Simulation summary

## Ho3Co2Ga6 in No. 59
PBE results
lattice constant a: 5.544 angstrom
b: 9.016 angstrom
c: 7.941 angstrom

## Mg2Zn3O5 in No. 160, at a pressure of 4.5 GPa
PBEsol results
lattice constant a: 3.200 angstrom
c: 38.88 angstrom
ρ: 4.692 g cm⁻³
average nearest-neighbor distance: 1.950 angstrom
shortest Zn–neighbor distance in the first coordination shell: 1.952 angstrom
longest Zn–X distance (X = first-shell neighbor): 1.965 angstrom

## rock-salt TiN
PBE results
lattice constant a: 4.251 angstrom
ρ: 5.349 g cm⁻³
average nearest-neighbor distance: 2.126 angstrom
experiment: a = 4.242 Å (X-ray diffraction), density = 5.4 g/cm³ (cubic (fcc))

## ZrMoN2 in No. 12
PBEsol results
lattice constant a: 15.23 angstrom
b: 3.022 angstrom
c: 5.735 angstrom
ρ: 8.120 g cm⁻³
average nearest-neighbor distance: 2.174 angstrom
angle between the a and c axes of the conventional cell: 90.28 °